Relaxed structures from a DFT study of ZrCp(NMe2)3 adsorbed on Si0.5Ge0.5(100)-(2×1), with one Cl on each dimer atom

They can include metastable forms and reference structures, such as a clean host or a free molecule. Learned potentials proposed many of the starting structures, and made any amorphous part.

A slab (C11Cl8Ge28H39N3Si28Zr), relaxed in r2SCAN+rVV10 with the first 32 atoms held:
118
Lattice="11.0667 0 0 0 11.0667 0 0 0 35" pbc="T T F"
H 3.596 0.844 5.008
H 9.13 0.837 5.006
H 4.705 1.918 5.013
H 10.255 1.961 5.027
H 0.814 3.579 5.035
H 6.37 3.603 5.013
H 1.926 4.693 5.019
H 7.489 4.716 5.039
H 9.122 6.337 5.039
H 3.593 6.367 5
H 4.722 7.495 5.027
H 10.248 7.492 5.04
H 0.82 9.111 5.042
H 6.348 9.117 5.04
H 1.931 10.231 5.012
H 7.464 10.232 5.009
Ge 2.767 0 5.954
Ge 8.3 0 5.954
Si 0 2.767 5.954
Ge 5.533 2.767 5.954
Ge 2.767 5.533 5.954
Si 8.3 5.533 5.954
Si 0 8.3 5.954
Si 5.533 8.3 5.954
Si 1.383 1.383 7.337
Ge 6.917 1.383 7.337
Si 4.15 4.15 7.337
Ge 9.683 4.15 7.337
Si 1.383 6.917 7.337
Si 6.917 6.917 7.337
Ge 4.15 9.683 7.337
Ge 9.683 9.683 7.337
Si 2.725 2.806 8.666
Si 0.048 5.514 8.696
Ge 5.536 5.533 8.717
Ge 2.752 8.281 8.735
Si 8.259 8.301 8.681
Si 5.545 11.049 8.709
Ge 0.001 0.044 8.757
Ge 8.329 2.744 8.779
Ge 4.114 1.386 9.986
Ge 9.661 6.898 9.986
Si 1.369 4.129 10.12
Si 6.935 4.164 10.063
Si 1.401 9.703 10.059
Si 9.713 1.401 10.214
Ge 4.163 6.924 10.209
Ge 6.903 9.664 10.154
Ge 5.533 2.778 11.37
Si 8.28 5.542 11.372
Ge 11.056 8.321 11.364
Si 2.769 11.059 11.372
Si 0.035 2.768 11.559
Ge 2.731 5.494 11.592
Si 5.537 8.308 11.63
Ge 8.334 11.061 11.609
Si 1.432 1.3 12.817
Si 6.97 6.846 12.845
Si 4.105 9.775 12.845
Ge 6.828 1.412 12.923
Ge 4.221 4.105 12.942
Ge 9.658 4.231 12.855
Ge 1.295 6.964 12.921
Si 9.771 9.63 12.888
Si 5.009 0.453 14.131
Ge 3.26 2.187 14.11
Ge 7.769 3.319 14.117
Si 6.053 5.09 14.123
Si 10.55 6.034 14.147
Ge 8.816 7.78 14.079
Ge 2.245 8.891 14.082
Si 0.476 10.613 14.068
Cl 11.037 0.064 15.988
Cl 2.659 2.692 16.13
Cl 11.004 5.542 16.081
Cl 5.604 5.607 16.056
Cl 8.244 8.328 16.098
Cl 2.76 8.447 16.139
Cl 5.498 11.019 16.056
Cl 8.299 2.831 16.161
H 3.013 5.512 17.363
H 8.666 5.631 17.865
H 0.161 3.226 18.132
H 1.83 6.531 18.179
H 10.239 7.575 18.217
C 2.687 5.876 18.349
H 0.786 1.615 18.495
H 10.098 1.912 18.472
H 3.921 3.53 18.604
C 0.003 2.34 18.762
H 3.511 6.492 18.751
H 8.837 4.223 18.925
C 8.908 5.311 18.889
N 2.339 4.787 19.227
C 10.34 7.194 19.243
N 10.228 5.752 19.287
C 3.479 3.949 19.521
H 8.128 5.726 19.548
H 0.248 7.527 19.614
H 9.565 7.686 19.853
H 4.28 4.506 20.036
N 0.035 2.679 20.175
H 3.189 3.11 20.16
Zr 0.575 4.655 20.324
H 0.554 0.735 20.808
H 9.885 1.068 20.779
C 10.867 1.517 20.993
H 1.275 7.313 21.899
H 10.897 1.771 22.051
C 1.027 6.302 22.187
H 3.023 5.313 22.261
C 1.953 5.247 22.386
C 10.795 5.804 22.448
H 9.874 6.363 22.374
C 1.225 4.096 22.749
C 10.915 4.439 22.78
H 1.642 3.121 22.952
H 10.099 3.772 23.015

A slab (C11Cl8Ge28H39N3Si28Zr), relaxed in r2SCAN+rVV10 with the first 32 atoms held:
118
Lattice="11.0667 0 0 0 11.0667 0 0 0 35" pbc="T T F"
H 3.596 0.844 5.008
H 9.13 0.837 5.006
H 4.705 1.918 5.013
H 10.255 1.961 5.027
H 0.814 3.579 5.035
H 6.37 3.603 5.013
H 1.926 4.693 5.019
H 7.489 4.716 5.039
H 9.122 6.337 5.039
H 3.593 6.367 5
H 4.722 7.495 5.027
H 10.248 7.492 5.04
H 0.82 9.111 5.042
H 6.348 9.117 5.04
H 1.931 10.231 5.012
H 7.464 10.232 5.009
Ge 2.767 0 5.954
Ge 8.3 0 5.954
Si 0 2.767 5.954
Ge 5.533 2.767 5.954
Ge 2.767 5.533 5.954
Si 8.3 5.533 5.954
Si 0 8.3 5.954
Si 5.533 8.3 5.954
Si 1.383 1.383 7.337
Ge 6.917 1.383 7.337
Si 4.15 4.15 7.337
Ge 9.683 4.15 7.337
Si 1.383 6.917 7.337
Si 6.917 6.917 7.337
Ge 4.15 9.683 7.337
Ge 9.683 9.683 7.337
Si 2.725 2.804 8.668
Si 0.046 5.514 8.697
Ge 5.537 5.532 8.718
Ge 2.753 8.28 8.734
Si 8.259 8.301 8.683
Si 5.547 11.047 8.709
Ge 0.001 0.043 8.758
Ge 8.331 2.743 8.779
Ge 4.114 1.381 9.986
Ge 9.659 6.896 9.989
Si 1.363 4.125 10.12
Si 6.939 4.163 10.063
Si 1.4 9.699 10.058
Si 9.713 1.401 10.216
Ge 4.163 6.923 10.208
Ge 6.905 9.665 10.157
Ge 5.54 2.77 11.367
Si 8.28 5.54 11.379
Ge 11.055 8.32 11.366
Si 2.769 11.053 11.373
Si 0.031 2.766 11.566
Ge 2.725 5.492 11.586
Si 5.538 8.307 11.628
Ge 8.338 11.062 11.615
Si 1.43 1.291 12.818
Si 6.966 6.846 12.848
Si 4.106 9.768 12.846
Ge 6.835 1.415 12.933
Ge 4.219 4.1 12.922
Ge 9.652 4.229 12.869
Ge 1.291 6.959 12.92
Si 9.775 9.628 12.894
Si 5.012 0.447 14.13
Ge 3.268 2.181 14.092
Ge 7.753 3.333 14.136
Si 6.027 5.098 14.123
Ge 8.811 7.781 14.085
Ge 2.252 8.874 14.088
Si 0.483 10.604 14.082
Si 10.545 6.037 14.157
Cl 11.053 0.064 15.999
Cl 5.523 5.606 16.045
Cl 2.691 2.686 16.118
Cl 11.006 5.558 16.09
Cl 8.242 8.322 16.103
Cl 2.793 8.375 16.128
Cl 5.479 11.025 16.064
Cl 8.253 2.875 16.192
H 2.841 5.356 17.419
H 5.871 7.955 17.796
H 5.123 3.475 18.013
H 7.486 6.14 18.087
C 2.517 5.368 18.45
H 6.377 2.399 18.629
H 4.68 1.882 18.651
C 5.347 2.746 18.8
H 2.255 3.205 18.93
H 2.456 7.545 18.921
C 5.593 7.798 18.85
H 4.571 8.151 18.982
C 7.114 5.992 19.111
C 2.202 4.237 19.242
N 5.728 6.41 19.244
C 2.321 6.524 19.244
H 7.228 4.935 19.361
H 6.249 8.448 19.45
H 7.776 6.574 19.773
N 5.197 3.334 20.114
Zr 4.326 5.193 20.224
C 1.832 4.697 20.527
C 1.904 6.11 20.524
H 4.823 1.5 21.103
H 6.517 2.008 21.087
C 5.484 2.38 21.16
H 1.556 4.073 21.364
H 1.688 6.761 21.358
H 6.564 5.557 21.781
H 5.353 2.839 22.14
N 4.503 5.528 22.248
C 5.893 5.705 22.633
H 6.084 6.712 23.032
H 2.597 5.496 23.121
H 6.187 4.981 23.408
C 3.636 5.672 23.391
H 3.71 6.677 23.835
H 3.903 4.956 24.183
